Calculated properties

Ru5PdGa6 in Immm, (001) surface, 19.1 Å film by vdW-DF3-opt1 -> density of states N(E) averaged over approximately EF ± 0.2 eV 0.765 states/eV per atom
Bi3La6SbTe2 in C2/m, No. 12, Vac_La× (next to 3 Bi and 3 Te), 36-atom host supercell by DFT-PBEsol (remark: doubtful: it relaxed to a cell whose proportions differ from the given one's by over 8%) -> density of states N(E) averaged over approximately EF ± 0.4 eV 0.290 states/eV per atom
HoTl3 in Pm-3m by DFT-PBEsol -> a-axis length 4.698 Å, density 12.46 g cm⁻³, mean nearest-neighbor separation 3.322 Å, minimum interatomic distance 3.322 Å; vs measured: a = 4.667 Å (ordered Cu3Au type)
AlGaSe3 in Cmc21, No. 36, freestanding sheet, 2L by DFT (LDA) -> electron affinity (EA) 4.36 eV
IrRb4O4 in I4/m, No. 87, (100) face, slab thickness = 8.2 Å by r2SCAN+D3(BJ)-ATM (remark: not the ground state) -> electron affinity (EA) 1.06 eV
Ir3Ba2O9 in I23, No. 197, Ru_Ir, 1 in every 6 substituted by MACE-MPA-0 (machine-learned potential) -> substitutional energy -0.52 eV
Cu3Ni8 in C2/m, No. 12, Vac_Cu× (next to 2 Cu and 10 Ni), 33-atom host supercell by HSE03 -> total spin moment per cell 19.92 μ_B, maximum local spin moment 1.021 μ_B
Zn2SSe in Pmc21 by Stillinger-Weber (force field) -> average volume per atom 21.5 Å³ per atom